DFT results

Crystal	System	Theory	Remark	Minimum segregation energy over all sites, relative to a substitutional site in bulk CoSi (negative if bound) [eV]
P_Si at the coincidence interface of B20 CoSi(001) with O-terminated α-quartz SiO₂(0001)	1.54 nm² of interface per solute atom, surface cell ratio 8:7, relative rotation 0°, residual SiO₂ strain 2.9% / 1.8%	DFT (PBEsol)	not checked against measurements; an idealized interface, with no sites tried inside the SiO2; the partner has distorted; the host has moments that may be an artifact; the interface was relaxed in a higher electronic state	-0.46